compound & space group & system & method & remark & result \\
\hline
NaLiRu₂O₄ & No. 43 & - & OFR2 & - & density of states within about 0.4 eV of the Fermi level 0.507 states/eV per atom \\
V₃RuRh₄ & No. 38 & neutral vanadium-site vacancy (site 1 of 3), 32-atom host supercell & v2-sregTM & - & density of states within about 0.4 eV of the Fermi level 0.975 states/eV per atom; spin polarisation near the Fermi level 3.26 %; net spin moment of the cell 4.784 μB; largest spin moment on one atom 0.735 μB \\
TiAl3-type Pd3In & I4/mmm & Ag substituting for Pd (site 1 of 2), 1 in 24 & r2SCAN+rVV10 & - & density of states within about 0.4 eV of the Fermi level 0.419 states/eV per atom \\
AgCuIn₄ & No. 66 & neutral silver-on-copper antisite defect, 36-atom host supercell & r²SCAN & - & density of states within about 0.4 eV of the Fermi level 0.335 states/eV per atom \\
LaCu₄Ga₆ & No. 187 & substitutional lead on the gallium site (12-fold site), sublattice concentration 1/18 & HSE & - & density of states within about 0.4 eV of the Fermi level 0.285 states/eV per atom \\
Sc₂MnPt₉ & No. 123 & neutral manganese-on-scandium antisite defect, 24-atom host supercell & r²SCAN & - & density of states within about 0.4 eV of the Fermi level 0.684 states/eV per atom; spin polarisation near the Fermi level 13.93 %; net spin moment of the cell 13.61 μB; largest spin moment on one atom 4.072 μB \\
SrSc₂In₃ & No. 123 & neutral scandium-site vacancy, 24-atom host supercell & GGA-PBEsol & - & density of states within about 0.4 eV of the Fermi level 0.703 states/eV per atom \\
Pd₉AgBi₂ & No. 123 & neutral oxygen interstitial defect, 24-atom host supercell & r²SCAN & - & density of states within about 0.4 eV of the Fermi level 0.623 states/eV per atom \\
MoNi₅ & No. 189 & substitutional vanadium on the molybdenum site, sublattice concentration 1/6 & r²SCAN & - & density of states within about 0.4 eV of the Fermi level 1.096 states/eV per atom \\
YNi₃Cu₉ & No. 2 & substitutional palladium on the nickel site (next to 8 Cu and 2 Ni), sublattice concentration 1/6 & GGA-PBEsol & - & density of states within about 0.4 eV of the Fermi level 0.504 states/eV per atom \\
Mo₂W₂ReS₉Te & No. 8 & - & rVV10 & - & density of states within about 0.4 eV of the Fermi level 0.408 states/eV per atom; spin polarisation near the Fermi level 7.81 %; largest spin moment on one atom 0.374 μB; energy of mixing from Mo4ReS9Te and W4ReS9Te in the Cm structure 0.381 meV/atom \\
PdAu₁₄In & No. 38 & neutral gold-site vacancy (site 1 of 7), 32-atom host supercell & HSEsol & - & density of states within about 0.4 eV of the Fermi level 0.226 states/eV per atom \\
Mg₂B & No. 12 & - & HSE & - & density of states within about 0.4 eV of the Fermi level 0.252 states/eV per atom \\
MgLaY & I4mm & Cd substituting for Mg, 1 in 9 & GGA-PBEsol & - & density of states within about 0.4 eV of the Fermi level 1.172 states/eV per atom \\
FeCo₅Ga₂ & No. 139 & substitutional germanium on the gallium site, sublattice concentration 1/8 & vdW-DF2 & - & density of states within about 0.4 eV of the Fermi level 0.927 states/eV per atom; spin polarisation near the Fermi level -52.76 %; net spin moment of the cell 35.06 μB; largest spin moment on one atom 2.658 μB \\
MgAu₆Ag & No. 187 & substitutional cadmium on the gold site (site 2 of 2), sublattice concentration 1/18 & sX-LDA & doubtful & density of states within about 0.4 eV of the Fermi level 0.254 states/eV per atom \\
In4GaTe3Se2 & Cm & - & HSE & - & density of states within about 0.4 eV of the Fermi level 0.374 states/eV per atom \\
La₂Ir₄InGa₃ & No. 115 & substitutional lead on the indium site, sublattice concentration 1/4 & optPBE-vdW & - & density of states within about 0.4 eV of the Fermi level 0.498 states/eV per atom \\
Bi₂CuO₄ & No. 139 & substitutional gold on the copper site, sublattice concentration 1/5 & HSE & - & density of states within about 0.4 eV of the Fermi level 0.096 states/eV per atom \\
Sc₄IrZn₃ & No. 123 & neutral iridium-site vacancy, 32-atom host supercell & HSE12 & - & density of states within about 0.4 eV of the Fermi level 0.394 states/eV per atom \\
D022 TaAl3 & I4/mmm & Mn substituting for Ta, 20% Mn & r²SCAN & - & density of states within about 0.4 eV of the Fermi level 0.184 states/eV per atom; spin polarisation near the Fermi level -12.25 %; net spin moment of the cell 2.381 μB; largest spin moment on one atom 2.964 μB \\
Ir₂ZnGa & No. 225 & substitutional indium on the gallium site, sublattice concentration 1/8 & HISS & - & density of states within about 0.4 eV of the Fermi level 0.203 states/eV per atom \\
HfPdZn₄ & No. 123 & neutral zinc-site vacancy (13-fold site), 24-atom host supercell & WC & - & density of states within about 0.4 eV of the Fermi level 0.504 states/eV per atom \\
Nb₂VCN₂ & No. 156 & substitutional sulfur on the carbon site (6-fold site), sublattice concentration 1/8 & r²SCAN & - & density of states within about 0.4 eV of the Fermi level 0.405 states/eV per atom \\